First-principles data

Formula & Case & Theory & Remark & Result \\
\hline
polar orthorhombic (Pca21) ZrO2 with Pb on 6.25% of the cation sites and compensating vacancies on 3.12% of the O sites & stress-free, one quasi-random Zr30Pb2O62 cell, uniform polarization reversal with oxygen crossing the cation planes, through Pbcm & r2SCAN+rVV10 & - & average displacement of the anions with respect to the cations 0.670 Å; anion effective charge Z$_{eff}$ averaged over its displacement -2.07 e \\
BO* → B* + O* on Rh(211) & - & harmonic transition-state theory on optB88-vdW//rev-vdW-DF2 & the same calculation in rev-vdW-DF2 missed its lab check on barriers & base-10 logarithm of the forward reaction rate constant in s⁻¹ at 200 °C -7.1; base-10 logarithm of the forward reaction rate constant in s⁻¹ at 300 °C -3.7; base-10 logarithm of the forward reaction rate constant in s⁻¹ at 400 °C -1.2; log10(k$_{rev}$/s⁻¹) at 300 °C, per site at unit coverages 4.7 \\